cubic ZrTa2 (No. 227), neutral Ta on the Zr site (Ta_Zr), 24-atom cell, Zr-rich
functional: PET-OMat-S (machine-learned potential)
formation enthalpy: 0.2 eV